Computed values

| Crystal | Symmetry | Theory | Remark | Formation energy [eV/atom] |
|---|---|---|---|---|
| calcium molybdenum tungsten oxide (Ca2MoWO8) | I-4, #82 | PBEsol | doubtful: it includes the strain energy of another functional's geometry | -2.63 |